Simulation summary

Q: What does r²SCAN give for Ti5Zn2Sn [I4/mmm]?
A: The average net Bader charge per Ti atom is 0.76 e, the average net Bader charge per Zn atom is -1.07 e and the average net Bader charge per Sn atom is -1.68 e.

Task: estimate the r²SCAN + SOC result for RbNaPtCl6 [#149].
Answer: valence-band spin splitting 78 meV and spin-splitting energy ΔE (CB) 7 meV

Task: estimate the HSE06 result for BaSr3Zr4Se12 [#6].
Answer: calculated Eg (direct) 0.81 eV and calculated band gap including spin-orbit coupling 0.77 eV

Task: estimate the HSE06 result for CaYCuS3 [Pnma].
Answer: calculated Eg (direct) 1.94 eV and calculated band gap including spin-orbit coupling 1.93 eV